{"formula": "ZrGeO4", "sg": "I-4m2", "xc": "r²SCAN", "remark": "doubtful", "mean lattice thermal conductivity at 300 K [W/(m K)]": 9.608, "lattice thermal conductivity across the c axis at 300 K [W/(m K)]": 10.29, "lattice thermal conductivity along the c axis at 300 K [W/(m K)]": 8.253, "mean lattice thermal conductivity at 300 K with a single isotope of each element [W/(m K)]": 9.687}
{"formula": "RuIrGa2", "sg": "P4/mmm", "xc": "PBEsol", "longitudinal speed of sound in a polycrystal [km/s]": 5.353, "transverse speed of sound in a polycrystal [km/s]": 2.825, "elastic Debye temperature [K]": 394.6}